Simulation summary

Within r²SCAN, the (100) surface of Ba7In2Se6F8 in C2/m (ending in Se over Se, BaIn, Ba, F, F and Se, from the bulk band edges) is found to have a VBM depth below vacuum of 6.2 eV.
Within HSE06, the (11̄0) face of C₁₈H₁₂F₄MnN₂O₆ in P1̄ (terminated by H (out of CH) over N, C (out of CF), H, C, C, H, C (out of CO₂), C, half a plane of H and 2 H, from the bulk band edges) is found to have a VBM depth below vacuum of 6.3 eV.
The (100) face of NH₄Sn(SO₄)F in P2₁/c (terminated by F (out of HSF) over Sn, H, O, NHO₂, HS (out of HSF) and H, from the bulk band edges) was studied in r²SCAN+rVV10, where its VBM depth below vacuum equals 6.2 eV.
Within r²SCAN, the (001) surface of Ir4Ge5 in P-4c2 (ending in half a plane of IrGe2 over Ir, from the bulk band edges) is found to have a VBM depth below vacuum of 4.7 eV.
The (011) surface of Ca2Fe(PO4)2·4H2O in P-1 (ending in CaH over 2 O, from the bulk band edges) was studied in r²SCAN+U, where its VBM depth below vacuum equals 3.8 eV.
Within r²SCAN, the (102) face of Cu₂InBSe₄ in I4̄ (terminated by Se over Cu₂InBSe₂, from the bulk band edges) is found to have a VBM depth below vacuum of 5.2 eV.
Within HSE06, the (132) face of Cd₃SeS₂ in Fdd2 (terminated by Cd₃SeS₂ over Cd₃SeS₂, from the bulk band edges) is found to have a VBM depth below vacuum of 6.5 eV.
Within r²SCAN, the (112̄0) face of BiGaTeO₆ in P312 (terminated by 2 O over O, from the bulk band edges) is found to have a VBM depth below vacuum of 7.1 eV.
Within r²SCAN+rVV10, the (102) surface of YAsTe in Pnma (ending in half a plane of As over As, from the bulk band edges) is found to have a VBM depth below vacuum of 5.1 eV.
Within HSE06, the (100) face of TlSnPS₄ in Pna2₁ (terminated by S over S and Tl, from the bulk band edges) is found to have a VBM depth below vacuum of 5.6 eV.
The (110) face of spinel ZnSc₂S₄ (terminated by half a plane of ScS₂ over ZnScS₂, from the bulk band edges) was studied in HSE06, where its VBM depth below vacuum equals 6.7 eV.
Within r²SCAN, the (112̄0) face of CdGaPS in R3m (terminated by CdGaPS over CdGaPS, from the bulk band edges) is found to have a VBM depth below vacuum of 5.8 eV.
Within r²SCAN, the (110) face of Zn₄B₆O₁₂Se in I4̄3m (terminated by half a plane of B over 2 O, from the bulk band edges) is found to have a VBM depth below vacuum of 7.8 eV.
The (001) surface of Sr3AlAs3 in Cmce (ending in Sr over 2 Sr, from the bulk band edges) was studied in HSE06, where its VBM depth below vacuum equals 3.7 eV.
The (102) face of Sr₂RhF₇ in P2₁/c (terminated by 4 F over F, from the bulk band edges) was studied in r²SCAN, where its VBM depth below vacuum equals 6.9 eV.
Within HSE06, the (101̄) face of Ag₂Cr₂O₇ in P1̄ (terminated by O over O and CrO, from the bulk band edges) is found to have a VBM depth below vacuum of 8.2 eV.
Within r²SCAN+rVV10, the (001) surface of NaBC6H3F5 in P21 (ending in F over F and C, from the bulk band edges) is found to have a VBM depth below vacuum of 6.9 eV.
Within HSE06, the (010) surface of Mg14CdZnO16 in Pmmm (ending in Mg3CdO4 over Mg4O4, from the bulk band edges) is found to have a VBM depth below vacuum of 4.3 eV.
The (001) face of GdY₁₅O₂₄ in C2 (terminated by YO₃ over 2 Y, from the bulk band edges) was studied in HSE06, where its VBM depth below vacuum equals 5.8 eV.
The (001) face of WOF₃ in P2₁2₁2₁ (terminated by half a plane of F over W, from the bulk band edges) was studied in r²SCAN+U, where its VBM depth below vacuum equals 7.4 eV.
The (110) surface of NiSi3P4 in I-42m (ending in NiSiP2 over Si2P2, from the bulk band edges) was studied in HSE06, where its VBM depth below vacuum equals 5.7 eV.
The (210) face of Mg₆HfS₈ in Fm3̄m (terminated by HfS₂ (out of Mg₂HfS₄) over Mg₄S₄, from the bulk band edges) was studied in HSE06, where its VBM depth below vacuum equals 6.4 eV.
The (112) face of BaPdF₄ in I4/mcm (terminated by F over 2 F, from the bulk band edges) was studied in r²SCAN, where its VBM depth below vacuum equals 6.0 eV.
The (331) surface of vacancy-ordered double perovskite Rb2PdBr6 in Fm-3m (ending in 2 Br (out of RbBr3) over RbBr (out of RbBr3) and Pd, from the bulk band edges) was studied in HSE06, where its VBM depth below vacuum equals 7.2 eV.